| Formula | Space group | Method | Single-crystal elastic constant C33 [GPa] | Single-crystal elastic constant C44 [GPa] | Poisson's ratio (Voigt–Reuss–Hill average) | Polycrystalline longitudinal elastic wave velocity vl [km/s] | Transverse sound velocity vt of the polycrystalline aggregate [km/s] | Debye temperature (elastic) [K] |
|---|---|---|---|---|---|---|---|---|
| GeNi6Te2 | I4mm | PBEsol | 188.5 | 66.21 | 0.325 | 4.814 | 2.451 | 338.8 |